First-principles data

TiAl2 [Cmmm], external pressure of 4.5 GPa by r²SCAN -> longest distance from Ti to its first shell of neighbours 2.951 Å, change in volume -3.509 %
Ti2NbCo4Ge4 [Immm], under biaxial strain of +1.5% in the (010) plane by r²SCAN -> longest distance from Ti to its first shell of neighbours 2.785 Å, strain normal to the (010) plane -1.200 %
TiSe5 [Cmcm], under biaxial strain of -1.2% in the (010) plane by r2SCAN+D3(BJ) -> longest distance from Ti to its first shell of neighbours 2.629 Å, strain normal to the (010) plane 0.416 %
Ti2Ru7 [Fmmm], uniaxial [001] strain of +1.5% by r²SCAN -> longest distance from Ti to its first shell of neighbours 3.229 Å, mean transverse strain -0.503 %
Ti12CO3N2 [Cmm2], external pressure of 5 GPa by r²SCAN -> longest distance from Ti to its first shell of neighbours 2.093 Å, change in volume -2.325 %
TiPtSi2 [Pmmm], uniaxial [010] strain of -3% by r²SCAN -> longest distance from Ti to its first shell of neighbours 2.841 Å, mean transverse strain 1.624 %
TiTa2NiSi4 [Pmm2], external pressure of 6 GPa by PBEsol -> longest distance from Ti to its first shell of neighbours 2.843 Å, change in volume -3.540 %
ordered Hf0.5Ti0.5VN2 [Pmm2], uniaxial [001] strain of +0.8% by r²SCAN -> longest distance from Ti to its first shell of neighbours 2.215 Å, mean transverse strain -0.186 %
TiTeSe2 [Pm], +1.2% uniaxial strain along [100] by r2SCAN+D3(BJ) -> longest distance from Ti to its first shell of neighbours 3.090 Å, mean transverse strain -0.160 %